Q: What does LDA give for B1 scandium(III) nitride ((001) plane strained biaxially by +4.5%)?
A: The lowest optical phonon at the zone centre (negative if imaginary) is 149.6 cm⁻¹.